Simulation summary

[r2SCAN meta-GGA] Ta at the Σ27 (115)[1-10] symmetric tilt grain boundary in fcc Cu, most stable site, one solute atom per 1.00 nm²: shortest Ta-Cu distance from the solute = 2.56 Å, Bader charge of solute Ta = 1.20 e, V_Vor(Ta solute) = 13.3 Å^3